Computed values

1. zinc-blende BN, O at the N position next to Si at the B position, charge +1, spin 1/2, about Cs symmetry, nucleus: B with 4 N at 1.55 to 1.57 Å, 2.39 Å from the atom with the most spin, mean of 2 alike: r²SCAN on HSE06 geometries (remark: this charge is never the stable one; in a test radical the isotropic part was over 25% off the all-electron value) isotropic hyperfine parameter a for ¹¹B 18.5 MHz, b(¹¹B) (A∥ = a + 2b) 1.99 MHz